| Compound | Space group | System | Functional | Result |
|---|---|---|---|---|
| orthorhombic Cd2SnGeP4 | Aem2 | - | SG4 | heat of formation -0.03 eV per atom |
| rhombohedral Sn5SSe3Te | R3m | - | HSE06 | calculated VBM–CBM gap 0.33 eV |
| Nb2Os | P-3m1 | - | MACE-MPA-0 (machine-learned potential) | G_H 98.34 GPa; VRH-averaged elastic modulus E 266.4 GPa; elastic stiffness coefficient c11 448.0 GPa; elastic stiffness coefficient c12 288.4 GPa; elastic stiffness coefficient c13 207.0 GPa; elastic stiffness coefficient c33 451.5 GPa |
| monoclinic silver carbonate | - | +1.5% uniaxial deformation along [100], cell otherwise fixed | r2SCAN | mean NN distance 1.601 Å; shortest bond length from C to its first coordination sphere 1.289 Å; maximum distance from C to its first-shell neighbors 1.303 Å |